Calculated properties

Calculations on the band of the O-H stretch of OH bonded to Hf and Si (one mode per cell) at the reacting site after the step O-HfCl2(OH)* + H2O → O-HfCl(OH)2* + HCl (earlier: HfCl4 binds at O-H and loses Cl as HCl, then H2O replaces the grafted group's Cl with OH, releasing HCl) on α-cristobalite SiO2(101) surface with 4.9 single silanol groups per nm² (1.6 nm² per periodic cell) with rev-vdW-DF2 (remark: the product may have lower forms) yield a mean length of the stretching bonds of 0.978 Å.

Calculations on the dissociation of SiH2F* into SiH2* and F* on the Si-terminated HfSi(210) surface (lattice parameters b < c < a) with RPBE//rev-vdW-DF2 yield an activation barrier from the adsorbed reactant of 0.33 eV.

Calculations on a surface Al atom (bonded to 5 O, and to Cl of the adsorbate; 1.6 Å below the adsorbate-free surface's top heavy atom) beside reacted SiCl4 (split into Cl3Si (on O) and Cl (on Al)) on hydroxylated α-Al2O3(1-102) surface with 4.1 terminal and 4.1 bridging OH groups per nm² (adsorbed at an areal density of 0.82/nm²) with HSE06 ΔSCF on r2SCAN+rVV10 geometries (remark: its lab check passed, but had no case like this; other products may be lower) yield a core-level Al 2p3/2 binding-energy shift (relative to the substrate's own line) of 0.32 eV.

Calculations on the removal of one surface atom as AuCl(g) on initially bare Au(111), after adsorbing 6.9 Cl per nm² (0.87 nm² cell) with RPBE//r2SCAN+rVV10 (remark: not checked against measurements; a rebuilt layer, which a real surface needn't reach; an upper bound) yield a removal energy (at the easiest site found, with any ligands taken from the surface) of 1.48 eV.

Calculations on the reaction Rh(MeCp)(chd)* + O* → Rh(cyclo[C(CH2)CHCHCHCH])(chd)* + OH* on Rh(111) (chd: 1,3-cyclohexadiene) with harmonic transition-state theory on rev-vdW-DF2 (remark: this method missed its lab check on barriers; an adsorbate's ring lies on the surface, and has nearly left its metal) yield a log10 of the backward rate constant in s⁻¹ (300 °C, per site at unit coverages) of -11.8.

Calculations on the reaction Al(C2H5)(Cp)* → Al(Cp)* + C2H5* on Al/Rh-terminated RhAl(110) with harmonic transition-state theory on rev-vdW-DF2 (remark: this method missed its lab check on barriers; an adsorbate's ring lies on the surface, and has nearly left its metal) yield a log10 of the forward rate constant in s⁻¹ (200 °C) of 1.9, a log10 of the forward rate constant in s⁻¹ (300 °C) of 4.0 and a log10 of the forward rate constant in s⁻¹ (400 °C) of 5.5.

Calculations on a Si atom (bonded to 1 H at 1.48 Å and 3 O at 1.58 to 1.66 Å; bonded to the added H; 0.2 Å into the amorphous Al2O3 from the interface) at an O vacancy with added 2 H (charge 0; 0.8 Å into the amorphous Al2O3 from the interface) in a stack of amorphous Al2O3/amorphous SiO2 heterostructure with HSE (remark: one small model of the interface) yield an intrinsic-atomic-orbital (IAO) charge of Si (ground state) of 1.56 e.

With HSE06 on r2SCAN geometries, we obtain for a Zn atom (bonded to 4 O; 2.28 Å from the defect) at interstitial H (charge -1; as a hydroxyl; nearest metals Zn at 2.3 Å, Zn at 2.4 Å, Ga at 2.5 Å, Ga at 2.6 Å and Zn at 2.7 Å) in amorphous In-Ga-Zn oxide (In:Ga:Zn = 2:3:1) (remark: such values missed their lab check; a learned potential made the glass; metals trap two of the electrons, and in HSE06 such forms are almost never as stable as charge +1) a quadrupole coupling C_Q of ⁶⁷Zn of -15.0 MHz.

Calculations on an O atom (bonded to 3 In and 1 Zn; 2.02 Å from the defect) at interstitial H (charge -1; as a hydroxyl; nearest metals Ga at 2.3 Å, In at 2.6 Å, In at 2.8 Å, In at 2.8 Å and Ga at 3.0 Å) in amorphous oxide with a metal composition of In:Ga:Zn = 3:1:2 with LAK on r2SCAN geometries (remark: such values missed their lab check; a learned potential made the glass; it may ionize in a larger cell; metals trap two of the electrons, and in HSE06 such forms are almost never as stable as charge +1) yield a quadrupole coupling C_Q of ¹⁷O of 3.45 MHz.

Calculations on an ordered monolayer of the phosphonic acid C18H39O3P (R-PO(OH)2 → RPO3* + H2, R = octadecyl) on clean Co(0001) (Γ = 3.17 molecules nm⁻², 1/cell) with rev-vdW-DF2 (remark: not checked against measurements) yield a reaction energy per molecule (from the uncoated surface and the gas, negative if favourable) of -2.65 eV, a reaction energy per area (from the uncoated surface and the gas, negative if favourable) of -8.4 eV/nm² and a work function of the uncoated surface of 5.23 eV.

With HSE, we obtain for an Ag interstitial defect (Ag_i) in trigonal LN (remark: a lower state may be missing; a less sure level; less sure for a partly filled d or f shell; the host's gap is unsure; the guest may have taken a host atom's site; this method missed its lab check) a transition level above valence band (+1/0) of 4.48 eV and a transition level below conduction band (+1/0) of 0.65 eV.

Calculations on the gas-phase reaction of V(N(CH3)2)4 with atomic hydrogen to form V(CH3NCH2)(N(CH3)2)3 and H2 with ωB97M-V//ωB97X-D3(BJ) (remark: this method missed its lab check on transition metals' reaction enthalpies; a ground state's spin is unsure) yield a reaction enthalpy at 298 K of -109.1 kJ/mol, a Gibbs energy of reaction at 100 °C and 1 bar of -125.6 kJ/mol, a Gibbs energy of reaction at 200 °C and 1 bar of -129.7 kJ/mol, a Gibbs energy of reaction at 300 °C and 1 bar of -133.8 kJ/mol and a Gibbs energy of reaction at 400 °C and 1 bar of -137.8 kJ/mol.